Fe7Co (space group P2/m), +1.6% biaxial strain in the (100) plane / MACE-MPA-0 (machine-learned potential) / elastic strain energy: 7.811 meV per atom / ⟨σ∥⟩ (tension positive): 6.493 GPa